DFT results

According to PET-OMat-S (machine-learned potential), Fe7Ni [P-6m2] (-3% uniaxial strain along [0001]) has a cell volume per atom of 10 Å³ per atom.

According to PBE, BaMnPbBi [Imm2] has a cell volume per atom of 33 Å³ per atom.

According to r2SCANh, ordered Zr0.5Hf0.5O2 [P21] has a calculated minimum direct band gap of 5.188 eV.

According to PBEsol, zincite (ZnO) (uniaxial strain ε = +1.5% along [11-20]) has an a-axis lattice constant of 3.225 Å, a unit-cell edge length c of 5.193 Å, a ρ of 5.716 g cm⁻³, a mean nearest-neighbour distance of 1.972 Å, a smallest first-neighbour distance of oxygen of 1.972 Å and a maximum first-shell bond length around oxygen of 1.979 Å. Experimentally, unstrained ZnO (wurtzite, P63mc) has a = 3.249, c = 5.207 Å (300 K). Experimentally, unstrained ZnO (zincite, P63mc) has a density of 5.675 g/cm³ (at STP).